Calculated properties

Zn2Cd2SeTe3 [P-4m2, No. 115] / GW (G₀W₀@HSE06) / onset of the high-absorption region (α ≥ 10/μm) 3.063 eV / optical reflectivity at a wavelength of 589 nm 23.80 % / refractive index at 589 nm 2.904 / extinction coefficient at 589 nm 0.043 / refractive index at 193 nm 1.987 / extinction coefficient at 193 nm 2.213